First-principles data

NiPtPdTe$_6$ (space group P312); vdW-DF-cx (remark: doubtful: it includes the strain energy of another functional's geometry); enthalpy of mixing ΔH$_{mix}$ from the P$\bar{3}$1m end members Pd$_2$NiTe$_6$ and Pt$_2$NiTe$_6$ 1.585 meV per atom